[rev-vdW-DF2] pristine anatase TiO2(101), ordered monolayer of the thiol C11H24OS (R-SH → RS* + H*, R = 11-hydroxyundecyl, H* on a surface anion), grafting density 3.45 molecules/nm², 2 per simulation cell (remark: protons moved, so the layer isn't quite the equation's product): no. of gauche bonds in tails = 0 per cell, average number of bonds to the surface = 1 per molecule, average S(molecule)–Ti(surface) bond distance = 2.60 Å
[r2SCAN+rVV10] (0001) surface of LaF3, ligand transfer F* + Sn(acac)2 → acac* + SnF(acac), which hands acac to a top La atom (originally bonded to 9 F), simulation cell with a 1.33 nm² cross-section parallel to the surface (remark: this method missed its lab check on barriers; a higher saddle may lie on the way; a lower path may exist; the ligand ends on another atom; the saddle covers only a later part of the step): effective barrier including desorption, defined as the largest rise from any state to a later state = 1.28 eV
[rev-vdW-DF2] O2 on clean Ta(110), coverage 0.81 per nm², reacted: split into 2 × O (on Ta), 1 O-O bond opened (remark: the same calculation in r2SCAN+rVV10 missed its lab check): energy change on reactive adsorption of the gas-phase molecule (negative if exothermic) = -10.15 eV
[r²SCAN] substitutional H on an O site in amorphous gallium zinc oxide (Ga/Zn = 1/2), q = +1, H–Ga = 1.55 Å, nearest O at 2.65 Å from H (remark: a learned potential made the glass; this method's wavenumbers just missed their lab check): top harmonic frequency among the H vibrations = 1896 1/cm, QB(H) = -0.37 e